First-principles data

r2SCAN meta-GGA gives Y4IrIn3 in P4/mmm, no. 123 a PDOS(EF) of yttrium 4d orbitals per eV per atom of Y of 0.46, a PDOS(EF) of iridium 5d orbitals per eV per atom of Ir of 0.74, a PDOS(EF) of indium 5s orbitals per eV per atom of In of 0.040 and a PDOS(EF) of indium 5p orbitals per eV per atom of In of 0.25.